Computed values

ωB97X-D3(BJ) gives the gas-phase reaction H2O + Si(O)(OSiH3)2 → Si(OH)2(OSiH3)2 (second reactant: a molecular model of a silanone, which is an Si=O; surface modeled: silica) an internuclear separation of the reacting H–O bond in the first reactant of 0.96 Å and a Mayer bond order of the reacting H-O bond in the first reactant of 1.00.

r²SCAN gives an In atom (bonded to 6 O; 3.86 Å from the defect) at interstitial H (charge +1; as a hydroxyl; nearest metals Ga at 2.4 Å, Ga at 2.4 Å, In at 2.9 Å, In at 3.1 Å and Ga at 3.1 Å) in non-crystalline In–Ga–Zn oxide with [In]:[Ga]:[Zn] = 2:2:1 (remark: not checked against measurements; a learned potential made the glass; without the cell's charged background, about 0.2 eV higher per unit of positive charge; with the core hole its sign may differ) an In 1s XPS binding energy shift (initial-state approximation) referenced to the mean of all In sites in the defect-free film of 1.09 eV and an initial-state chemical shift of the In 1s XPS binding energy from the same atom's defect-free value of 0.01 eV.